According to r²SCAN, LiAg3Bi4Zr2O8Se4 in No. 21 has a mean electron mass of 0.23 m_e.
At the HSE06 level, CaMnCl4 in P2/m (remark: doubtful) shows a mean electron mass of 1.09 m_e.
At the WC level, SrCaSnO4 in No. 63 shows a mean electron mass of 0.35 m_e.
According to rev-vdW-DF2, γ-H4NBr in P4/nmm has a mean electron mass of 0.34 m_e.
At the vdW-DF2 level, CsMnInCl6 in No. 149 shows a mean electron mass of 1.14 m_e.
At the r2SCAN+SOC level, ordered Hg0.25Zn0.75Se in No. 156 shows a mean electron mass of 0.08 m_e.
At the TM level, a freestanding sheet of HRhS2 in No. 31 (3 layers) shows a mean electron mass of 0.25 m_e.
According to HISS+SOC, FrSnAs in P63mc has a mean electron mass of 0.16 m_e.
At the PBEsol level, Na2MnH6 in No. 225 shows a mean electron mass of 1.60 m_e.
According to r²SCAN, SrAgAuSiTe3Se in No. 1 (remark: doubtful: two programs disagree under PBEsol) has a mean electron mass of 0.42 m_e.
At the GAM level, a freestanding sheet of Hf3Pt2Se10 in No. 12 (2 layers) shows a mean electron mass of 0.70 m_e.
At the PBEsol level, MgHgGa2Al2S6Se2 in No. 1 shows a mean electron mass of 0.21 m_e.
According to r²SCAN, PbBiAsO5 in No. 2 has a mean electron mass of 0.62 m_e.
According to r²SCAN, K2Sb2STe3 in P1 has a mean electron mass of 0.41 m_e.
At the PBEsol level, FrK2Ag2AuBi2 in No. 12 shows a mean electron mass of 0.17 m_e.
At the r2SCAN+D3(BJ) level, CaTaNO2 in No. 140 shows a mean electron mass of 0.37 m_e.